Computed values

Calculations on HfZrTiSiO₈ [P2] with DFT-PBEsol yield a compression modulus of 197 GPa.
Calculations on tetragonal silver gallium sulfide with PET-MAD-S 1.6+D3(BJ) (machine-learned potential) yield a ΔE_f of -0.7 eV per atom. In the lab, it shows a formation enthalpy of -302.8 kJ/mol (298 K, EMF).
Calculations on the neutral point defect Nᵢ in LiSrN [P4₂/mmc] (24-atom supercell, elemental reference states) with PBE+D3 (remark: doubtful: it includes the strain energy of another functional's geometry) yield a formation energy of 0.6 eV.
Calculations on the neutral point defect V_Se (site 1 of 2) in Zn₃S₂Se [P3m1] (36-atom supercell, elemental reference states) with PET-MAD-S 1.6 (machine-learned potential) yield a formation energy of 3.8 eV.